DFT results

We ran LDA on CCl3F3Ge (space group C2/m) (+3% uniaxial strain along [100]) and found that its computed direct gap E$_{g}$,dir is 4.644 eV.
We ran PET-MAD-S 1.6 (machine-learned potential) on Lu2AuCu (space group Pmc21) and found that its formation energy from the elements is -0.59 eV/atom.